Calculated properties

Crystal; experiment; Functional; Remark; Result
Ir(100)/1L SnS junction; -; r²SCAN+rVV10 with HSE06 band edges; "the sheet didn't stay whole; this method failed a lab check: a barrier's change between two contacts, against spectra"; "electron barrier 0.819 eV; hole barrier 1.32 eV"
WSi2(110)/1L MoSe2 junction; -; r²SCAN+rVV10 with HSE06 band edges; this method failed a lab check: a barrier's change between two contacts, against spectra; "electron barrier 0.617 eV; hole barrier 1.19 eV"
fcc Cu(111)/trigonal La2O3(0001) contact; -; r²SCAN+rVV10 with HSE06 band edges; this method failed a lab check: a barrier's change between two metals on one substrate; "electron barrier 1.90 eV; hole barrier 3.38 eV"
Eu/InGaAs2(110) Schottky junction; -; r²SCAN with HSE06 band edges; "this method failed a lab check: a barrier's change between two contacts on one III–V crystal; this method failed a lab check: a barrier's change between two nitrides or other such compounds on Si or Ge"; "electron barrier 0.110 eV; hole barrier 0.409 eV"
fcc Au(111)/rhombohedral La4Ti3O12(0001) contact; -; r²SCAN+rVV10 with HSE06 band edges; this method failed a lab check: a barrier's change between two metals on one substrate; "electron barrier 2.20 eV; hole barrier 2.30 eV"
fcc Ag(100)/pyrite-type PtAs2(100) contact; -; r²SCAN+rVV10 with HSE06 band edges; this method failed a lab check: a barrier's change between two metals on one substrate; electron barrier 0.337 eV
monoclinic NbAs2(001)/rhombohedral SrCN2(01-12) contact, lattice match 4; -; r²SCAN+rVV10 with HSE06 band edges; this method failed a lab check: a barrier's change between two metals on one substrate; "electron barrier 1.31 eV; hole barrier 3.10 eV"
trigonal PtSe2(0001)/monoclinic Nb2O5(100) contact, lattice match 2; -; r²SCAN+rVV10 with HSE06 band edges; this method failed a lab check: a barrier's change between two metals on one substrate; "electron barrier 0.447 eV; hole barrier 3.66 eV"
tetragonal TaP(103)/rhombohedral KSmS2(10-11) contact; -; r²SCAN+rVV10 with HSE06 band edges; "this method failed a lab check: a barrier's change between two metals on one substrate; 4f levels left out"; "electron barrier 1.04 eV; hole barrier 2.06 eV"
NaTl-type LiGa(111)/orthorhombic Ag2BaSnSe4(100) contact; -; r²SCAN+rVV10 with HSE06 band edges; this method failed a lab check: a barrier's change between two metals on one substrate; "electron barrier 0.656 eV; hole barrier 0.217 eV"
Fm-3m Pt(100) on P63mc ZnO(10-10); Pt on ZnO: Schottky barrier for electrons = 0.75 eV (298 K, vacuum-cleaved surface, photoresponse); r²SCAN+rVV10 with HSE06 band edges; this method failed a lab check: a barrier's change between two metals on one substrate; "electron barrier 0.640 eV; hole barrier 1.88 eV"
cubic ScPd3(111)/rhombohedral AlF3(0001) contact, lattice match 2; -; r²SCAN+rVV10 with HSE06 band edges; this method failed a lab check: a barrier's change between two metals on one substrate; "electron barrier 3.75 eV; hole barrier 7.00 eV"
P63/mmc Os(0001) on Pnma Sb2Se3(100); -; r²SCAN+rVV10 with HSE06 band edges; this method failed a lab check: a barrier's change between two metals on one substrate; "electron barrier 0.730 eV; hole barrier 0.611 eV"
tetragonal Nb4O5(100)/tetragonal CuInSe2(110) contact; -; r²SCAN+rVV10 with HSE06 band edges; this method failed a lab check: a barrier's change between two metals on one substrate; "electron barrier -0.116 eV; hole barrier 0.858 eV"
trigonal HfTe2(0001)/α-GaGeTe(0001) contact; -; r²SCAN+rVV10 with HSE06 band edges; this method failed a lab check: a barrier's change between two metals on one substrate; "electron barrier 0.887 eV; hole barrier -0.0831 eV"
P-6m2 MoP(0001) on I-42d CuGaTe2(110); -; r²SCAN+rVV10 with HSE06 band edges; this method failed a lab check: a barrier's change between two metals on one substrate; "electron barrier 1.07 eV; hole barrier 0.125 eV"